Relaxed structures from a DFT study of a regular O atom (as a self-trapping site) near the interface of amorphous Al2O3 on amorphous InGa3Zn2O8

They can include metastable forms and reference structures, such as a clean host or a free molecule. Learned potentials proposed many of the starting structures, and made any amorphous part.

A periodic cell (Al104Ga60In20O316Zn40, charge +1, net moment 1 μB), relaxed in HSE06:
540
Lattice="11 11 0 -11 11 0 0 0 25.3497" pbc="T T T"
Ga -2.654 3.902 0.21
O -3.16 9.353 0.22
O 7.91 9.393 0.186
Ga -2.6 14.903 0.22
O 0.243 9.895 0.266
O 0.295 20.901 0.267
In 2.489 3.858 0.381
O 5.673 7.061 0.443
In 2.535 14.899 0.398
O -5.404 7.18 0.695
Zn -3.5 11.287 0.69
Zn 7.584 11.343 0.718
Zn -7.403 11.675 0.67
Zn 3.579 11.688 0.672
Ga -1.452 9.075 0.932
Ga -5.504 16.123 0.937
Ga -1.391 20.086 0.912
Ga 3.251 7.271 1.028
Ga 5.54 16.239 0.956
Ga 3.445 18.327 0.982
O 3.651 5.446 1.089
O -2.046 16.475 1.125
O 3.682 16.458 1.133
O -2.112 5.464 1.15
In -0.098 6.166 1.227
O 1.419 7.706 1.196
O -5.233 14.162 1.194
O 5.784 14.198 1.203
In -0.019 17.181 1.232
O 1.514 18.71 1.177
O -2.033 2.835 1.596
O -1.998 13.842 1.605
O 0.336 0.995 1.727
Zn -0.089 2.875 1.662
O -7.72 10.125 1.748
O 3.253 10.126 1.75
O 0.336 11.96 1.737
O -8.03 13.301 1.671
O 2.95 13.305 1.676
Zn -0.045 13.861 1.66
Zn -9.557 9.678 1.887
Zn 1.392 9.81 1.885
O -2.047 10.538 2.139
O 8.984 10.539 2.132
O -4.743 11.35 2.195
O 6.287 11.36 2.182
O 0.701 4.486 2.345
O -1.169 7.787 2.329
O 0.73 15.478 2.346
O -1.14 18.797 2.318
Ga -4.967 13.089 2.628
Ga 6.038 13.101 2.614
O 3.933 7.779 2.697
O -5.064 16.54 2.736
Zn -2.718 17.421 2.72
O -5.019 5.527 2.793
Zn -2.742 6.406 2.78
O -7.081 7.82 2.753
O 7.17 8.012 2.907
O -3.778 8.009 3.106
Ga -0.753 11.391 3.142
Ga 10.29 11.383 3.13
Zn -2.33 3.675 3.268
Ga -5.408 7.299 3.34
Zn -2.305 14.678 3.274
Ga 5.588 7.297 3.37
In 7.283 9.995 3.441
Ga -7.164 9.887 3.463
Ga 3.837 9.897 3.451
In -3.734 10.011 3.48
Ga -8.188 13.024 3.455
Ga 2.82 13.03 3.463
O 0.345 9.85 3.598
O 0.368 20.836 3.583
O 0.921 6.738 3.899
O 7.273 13.449 3.934
O -6.359 13.549 3.856
O -3.722 13.46 3.926
O 4.646 13.546 3.856
Zn -6.241 15.585 3.902
Zn 4.763 15.584 3.908
O 0.935 17.734 3.886
Ga -0.319 8.087 3.953
Ga -0.302 19.081 3.955
Ga 1.238 4.826 4.077
O -8.15 11.365 4.141
O 2.865 11.366 4.147
Ga 1.252 15.825 4.079
O -1.003 1.818 4.291
O -2.321 5.235 4.305
Zn 2.771 7.143 4.279
O 5.417 9.693 4.349
O -1.011 12.854 4.281
O -2.36 16.266 4.275
Zn 2.789 18.142 4.295
O -5.599 9.757 4.399
O 1.753 2.97 4.57
O 3.086 5.231 4.641
O 1.749 13.962 4.58
O 3.089 16.216 4.663
O -2.386 10.689 4.941
O 8.595 10.655 4.936
O -8.063 8.924 5.016
O 2.96 8.914 4.982
Zn -9.419 10.344 5.122
Zn 1.588 10.334 5.112
O -5.888 7.221 5.159
O 5.155 7.204 5.17
Ga -2.715 12.531 5.209
Ga 8.287 12.505 5.201
O -0.995 8.035 5.631
Ga -5.548 13.464 5.568
Ga 5.465 13.457 5.566
O -5.115 15.269 5.604
O 5.891 15.262 5.622
O -1.001 19.02 5.621
O 0.5 4.699 5.817
O 0.504 15.705 5.816
Zn -0.326 2.909 5.875
Zn -0.315 13.915 5.877
Ga 4.601 8.839 5.966
Ga -6.415 8.851 5.975
O 6.619 12.143 6.096
O -4.382 12.161 6.099
In -3.206 4.973 6.207
In -3.211 15.987 6.192
Zn 4.777 5.842 6.432
Zn 4.793 16.858 6.424
O -2.271 2.845 6.492
In 2.405 3.862 6.524
O -2.271 13.87 6.493
In 2.422 14.871 6.522
Zn -0.271 6.348 6.579
Zn -0.267 17.346 6.586
In -1.902 9.586 6.703
In 9.101 9.575 6.701
O 0.585 10.305 6.702
O -6.972 13.456 6.743
O 4.033 13.451 6.739
O 0.559 21.299 6.702
O -6.484 10.446 6.99
O 4.525 10.434 6.967
O -3.919 9.19 7.234
O 7.078 9.17 7.221
Ga -4.715 10.827 7.372
Ga 6.294 10.815 7.378
O 0.939 2.473 7.453
O -1.827 5.72 7.462
O 1.295 7.085 7.482
O 0.948 13.486 7.454
O -1.835 16.73 7.456
O 1.303 18.077 7.488
O 3.573 5.098 7.728
O -4.704 6.015 7.661
O 3.602 16.098 7.736
O -4.71 16.993 7.662
O 4.21 8.042 7.768
O -6.795 8.054 7.787
Ga 0.839 8.774 7.801
Zn -9.523 11.597 7.792
Zn 1.491 11.615 7.777
Ga 0.841 19.767 7.798
O -2.133 11.277 8.075
O 8.847 11.259 8.084
Ga 4.434 12.932 8.448
O -0.904 8.888 8.494
Ga -6.569 12.932 8.451
In -2.961 13.219 8.487
In 8.035 13.216 8.483
O -0.905 19.864 8.483
Zn 2.849 6.705 8.692
Ga -7.15 9.793 8.671
Ga 3.853 9.785 8.652
O -4.883 12.177 8.69
O 6.116 12.171 8.687
Zn 2.863 17.707 8.699
In -4.834 7.832 8.781
In 6.168 7.821 8.773
O -8.975 9.549 8.915
O 2.037 9.524 8.925
O 3.15 11.736 8.882
O -7.858 11.75 8.898
Ga -5.532 15.833 8.979
Ga 5.451 15.84 8.957
O -3.88 3.992 9.068
O -3.869 14.989 9.101
Ga 0.363 2.749 9.228
Zn -2.224 5.133 9.235
Ga 0.371 13.749 9.231
Zn -2.213 16.128 9.231
O -1.361 3.219 9.527
O -1.352 14.218 9.526
O -5.531 9.709 9.628
O 5.475 9.707 9.605
O 0.254 0.88 9.704
O 0.265 11.879 9.7
O -6.516 14.313 9.652
O 4.486 14.308 9.652
O 1.607 3.964 9.842
Ga -1.395 10.936 9.778
Ga 9.594 10.939 9.785
O 1.612 14.968 9.843
Ga -1.515 7.928 9.936
Ga -1.517 18.921 9.931
O -6.139 6.303 9.973
O 4.862 6.302 9.97
O -3.23 7.324 9.977
O -3.232 18.319 9.975
O -0.942 6.25 10.357
Zn -9.07 11.073 10.388
Zn 1.938 11.062 10.377
O -0.943 17.245 10.359
O 2.106 6.929 10.631
Zn -4.707 11.247 10.564
Zn 6.289 11.245 10.559
O -2.779 12.004 10.557
O 8.216 12.008 10.564
O 2.104 17.934 10.633
Ga 3.079 3.362 10.835
Ga 3.084 14.364 10.835
O -1.205 9.487 11.004
O -1.209 20.483 10.997
In 0.733 5.428 11.168
In 0.735 16.426 11.169
O -8.023 9.812 11.354
O 2.987 9.811 11.355
O -8.554 12.774 11.545
O 2.448 12.773 11.535
In -1.862 2.588 11.67
In -1.864 13.583 11.669
Zn -3.153 17.307 11.748
Zn -3.155 6.316 11.753
Ga 4.45 6.364 11.772
Ga 4.45 17.371 11.775
Ga 2.208 8.287 11.908
Ga 2.206 19.287 11.915
O -0.028 3.553 11.988
O 3.569 4.67 12.05
O -0.025 14.543 11.989
O 3.567 15.675 12.049
O -5.667 12.022 12.075
O 5.336 12.023 12.07
O -2.783 4.457 12.158
O -2.778 15.452 12.162
O -4.913 6.913 12.424
O 6.087 6.904 12.422
Zn 3.697 11.156 12.544
Zn -7.3 11.144 12.553
O -0.681 1.107 12.844
Ga 1.102 1.559 12.847
O -0.687 12.101 12.841
Ga 1.095 12.564 12.832
Ga -1.133 9.103 12.859
Ga -1.136 20.098 12.851
O 3.506 7.464 12.981
O -2.49 7.848 12.968
O 0.644 8.326 13.004
O 3.504 18.468 12.989
O -2.49 18.841 12.963
O 0.639 19.322 13.004
O 0.63 5.65 13.284
O 0.624 16.644 13.284
Ga -4.8 12.857 13.424
Ga 6.204 12.861 13.416
Ga 6.756 8.238 13.548
O -9.003 11.084 13.543
O 1.993 11.089 13.529
Ga -4.245 8.245 13.555
O -2.956 13.107 13.623
O 8.046 13.111 13.62
Al 0.07 4.059 13.703
O -4.991 14.667 13.69
O 6.01 14.668 13.688
Al 0.067 15.053 13.705
Al -3.162 4.089 13.844
Zn 4.136 4.142 13.784
O -4.422 10.037 13.796
O 6.583 10.031 13.789
Al -3.162 15.083 13.846
Zn 4.139 15.15 13.781
O 1.309 2.871 14.083
O 1.309 13.865 14.08
Al 0.722 7.056 14.283
Al 0.719 18.05 14.282
O -1.26 10.027 14.444
O 9.732 10.027 14.432
O -1.438 4.031 14.608
Ga -1.536 11.945 14.592
Ga 9.468 11.951 14.59
O -1.439 15.026 14.612
O -3.475 5.605 14.806
Al -7.239 7.498 14.838
Al 3.764 7.493 14.821
O -3.476 16.6 14.808
O 4.236 5.708 15.031
O 4.237 16.71 15.033
O -5.199 7.617 15.105
O 5.8 7.612 15.1
O -7.601 9.302 15.098
O 3.402 9.298 15.084
O -5.464 12.36 15.13
O 5.543 12.36 15.121
Al -8.957 10.482 15.174
Al 2.044 10.479 15.153
O 2.118 6.785 15.266
O -0.642 7.284 15.338
Al -4.497 10.844 15.331
Al 6.509 10.844 15.32
O 2.112 17.778 15.265
O -0.646 18.281 15.336
O 3.329 3.435 15.514
O 3.331 14.432 15.506
Al -5.092 5.798 15.637
Al -5.093 16.788 15.636
Al -2.203 6.5 15.748
Al -2.204 17.492 15.752
O -0.426 1.911 15.897
Al 1.488 2.525 15.857
Al 2.588 5.132 15.897
O -2.905 11.377 15.916
O 8.1 11.378 15.913
O -0.425 12.904 15.893
Al 1.485 13.514 15.852
Al 2.587 16.125 15.893
Al -1.015 19.998 15.933
Al -1.007 8.998 15.951
O 0.726 9.653 16.039
O 2.333 11.963 16.048
O 0.707 20.662 16.048
O 0.896 4.289 16.126
O -2.691 8.225 16.096
O -8.672 11.973 16.055
O 0.893 15.279 16.124
O -2.694 19.22 16.096
Al -6.17 13.699 16.18
Al 4.838 13.705 16.167
Al -1.108 3.578 16.402
Al -1.11 14.566 16.404
O -5.22 9.807 16.531
O 5.784 9.809 16.521
O -5.13 15.124 16.492
O 5.872 15.131 16.488
Al -4.36 8.221 16.746
Al 6.63 8.214 16.735
Al -6.886 9.363 16.739
Al 4.118 9.363 16.717
O -1.937 5.188 16.941
O -1.943 16.179 16.947
O -2.826 2.88 16.953
O -6.894 7.651 17.004
O 4.123 7.658 17.018
O -2.823 13.873 16.962
O -4.238 6.381 17.18
O -4.242 17.375 17.18
Al -3.604 4.426 17.363
Al -3.608 15.414 17.369
Al -2.931 12.213 17.482
Al 8.071 12.221 17.475
O 2.726 5.323 17.636
O -8.05 10.203 17.634
O 2.975 10.201 17.639
O 2.716 16.313 17.632
O -6.603 12.948 17.674
O 4.408 12.949 17.659
O 1.639 2.54 17.816
Al 1.221 9.62 17.767
O 1.64 13.526 17.81
Al 1.2 20.624 17.782
Al -8.23 12.03 17.926
Al 2.782 12.028 17.915
O -0.712 9.112 18.094
O -0.719 20.117 18.124
O -0.601 3.468 18.224
Al 1.277 4.352 18.242
Al 2.972 6.992 18.169
O 1.505 7.964 18.247
O -0.593 14.459 18.225
Al 1.26 15.346 18.231
Al 2.955 17.985 18.155
O 1.491 18.96 18.236
O -4.362 11.632 18.337
O 6.64 11.626 18.33
O -4.06 8.543 18.472
O 6.928 8.54 18.46
O -1.527 11.812 18.482
O 9.456 11.82 18.496
Al 0.023 1.814 18.56
O 0.223 5.739 18.593
O -10.019 11.209 18.599
O 1 11.186 18.607
Al 0.035 12.8 18.561
O 0.211 16.74 18.581
Al -3.647 6.841 18.936
Al -3.655 17.84 18.928
Al -1.43 5.066 18.956
Al -0.144 7.439 18.957
Al -1.434 16.061 18.953
Al -0.156 18.439 18.954
O -3.395 4.791 19.084
O -1.902 6.872 19.089
O -3.405 15.779 19.093
O -1.915 17.866 19.087
Al -5.773 12.555 19.219
Al 5.24 12.569 19.203
Al -1.428 10.245 19.336
Al -4.52 10.073 19.391
Al 6.481 10.077 19.358
Al 9.552 10.251 19.351
O -6.18 9.367 19.64
O 4.851 9.357 19.704
O -7.501 11.923 19.674
O 3.511 11.941 19.662
O 3.564 6.827 19.805
O 3.568 17.815 19.78
O 1.997 4.258 20.046
O 1.955 15.256 20.035
O -4.936 6.45 20.096
O 6.067 6.454 20.105
O 6.067 13.919 20.121
O -2.925 10.086 20.217
O 8.047 10.055 20.224
O -4.988 13.939 20.157
O 0.569 1.898 20.271
O 0.576 12.869 20.273
Al 1.099 11.124 20.487
Al -9.926 11.153 20.48
Al -4.745 15.718 20.53
Al 6.241 15.708 20.512
Al -5.996 7.841 20.628
O -8.821 9.735 20.583
O 2.248 9.731 20.636
O -5.165 11.478 20.623
O 5.816 11.476 20.625
O -1.126 4.711 20.681
O 0.289 7.499 20.679
Al 5.016 7.837 20.671
Al -7.147 10.449 20.671
Al 3.908 10.508 20.682
O -1.128 15.7 20.677
O 0.278 18.49 20.674
Al 3.026 5.505 20.818
O -0.446 10.293 20.768
Al 3.032 16.484 20.782
O -0.477 21.341 20.784
Al 1.41 3.058 21.221
Al 1.411 14.04 21.213
O 4.455 15.586 21.366
O 4.475 4.692 21.491
Al 0.132 5.829 21.528
Al 1.831 8.13 21.547
Al -4.341 12.832 21.478
Al 6.671 12.836 21.469
Al 0.16 16.808 21.51
Al 1.818 19.141 21.52
O -4.66 8.613 21.594
O 6.35 8.541 21.703
O 1.884 6.244 21.933
O -7.318 8.23 21.872
Al -3.293 9.58 21.876
Al 7.701 9.567 21.893
O 1.91 17.248 21.905
O -3.733 4.874 22.027
O 3.71 8.114 21.954
O -2.669 13.357 21.974
O 8.342 13.354 21.968
Al -2.045 4.22 22.139
Al -2.029 15.213 22.141
O -3.724 15.9 22.053
O 2.773 13.431 22.238
O -8.22 13.458 22.245
O -9.89 11.388 22.278
O 1.101 11.369 22.284
O 0.514 3.989 22.387
O 0.524 14.978 22.381
O -6.992 10.939 22.468
O 4.015 10.926 22.498
Al -0.283 10.159 22.583
Al 4.214 14.38 22.638
Al -0.275 21.184 22.591
O -1.816 9.051 22.71
Al -6.778 14.387 22.664
O -1.799 20.07 22.713
O -1.128 6.028 22.773
O -3.798 11.098 22.849
O 7.211 11.105 22.849
O 5.701 13.435 22.836
O -5.29 13.452 22.848
O -1.084 17.021 22.765
O 0.898 8.806 23.046
Al -8.422 11.83 23.03
Al 2.566 11.815 23.042
O 0.898 19.814 23.031
Al -4.363 5.764 23.429
O -5.927 6.399 23.401
Al -1.689 7.469 23.535
Al -6.715 7.917 23.467
Al -5.532 10.799 23.499
Al 5.486 10.877 23.525
Al -2.478 12.352 23.453
Al 8.537 12.374 23.455
Al -4.268 16.759 23.498
Al -1.595 18.484 23.508
Al 4.278 8.027 23.575
O 5.144 6.484 23.723
O -1.68 3.764 23.935
O -0.976 11.473 23.856
O 10.038 11.493 23.875
O -1.667 14.772 23.93
O -3.357 7.104 24.022
O -3.269 18.123 23.99
Al 0.081 3.986 24.052
O -5.547 9.145 24.13
Al 0.1 14.97 24.051
O 5.476 9.219 24.188
O -6.877 14.499 24.424
O 4.102 14.493 24.398
O 2.965 19.022 24.633
O 2.932 8.053 24.695
O 2.142 11.549 24.696
O -8.835 11.581 24.688
O -4.326 4.572 24.811
Al 1.074 8.396 24.793
Al -5.22 13.57 24.752
Al 5.758 13.623 24.764
O -4.283 15.545 24.828
Al 1.143 19.389 24.774
O -5.817 11.849 24.892
O 5.161 11.902 24.914
O -3.409 12.901 24.867
O 7.583 12.923 24.857
O 0.951 5.166 25.013
O -0.699 7.702 24.99
Al -4.363 8.184 25.042
Al 6.742 8.242 24.959
O 0.978 16.143 25.01
O -0.635 18.705 24.984
O 0.574 2.616 25.066
O 0.548 13.59 25.063
Al 0.452 0.762 25.213
Al 0.421 11.753 25.196
